First-principles data

DFT-r2SCAN predicts that an isolated Ta impurity in alpha-Ti (space group P6_3/mmc) has a heat of solution of Ta on Ti's site of 0.34 eV, a heat of solution of Ta on Ti's site at saturation of 0.34 eV and a change of volume by one atom of Ta on Ti's site of 1.0 Å³.